With r2SCAN meta-GGA, we obtain for the (1 1 0) face of GaFe2Nd6 [Immm] a work function of 3.17 eV. Calculations on the (10-13) face of AuSrAs [P63/mmc] with r2SCAN meta-GGA yield a work function of 2.80 eV. With r2SCAN meta-GGA, we obtain for the (0 1 0) face of Fe5LaP3 [Cmcm] a work function of 3.33 eV. With r2SCAN meta-GGA, we obtain for the (0001) face of VGaO2 [R-3m] a work function of 4.27 eV.